Within SevenNet-l3i5 (machine-learned potential), rock salt lead monotelluride(110) (Fm-3m, cubic) (d_slab = 11.4 Å) is found to have a surface energy of 0.35 J/m².